With PET-OMat-S (machine-learned potential), we obtain for TiZrAs2 in P3m1 (P3m1 configuration, 23% heteroatomic pairs) a configurational energy relative to the ordered P-6m2 structure containing 27% unlike pairs of 2.839 meV atom⁻¹.